Q: What does py-sc-fermi, on r2SCAN's energies with HSE06's band edges give for Bi2W2O9 [Pbcn, orthorhombic] (put: donor, on: anion, density: saturated, kelvin: 300, level: hse06-edges, depth: 0.3) (remark: with a chosen level of 0.3 eV)?
A: The log10 of the free electron concentration in cm⁻³ at 300 K is 16.5, the log10 of the dissolved donor concentration in cm⁻³ is 18.3 and the distance of the Fermi level below the conduction band edge (Ec − EF) at 300 K is 0.23 eV.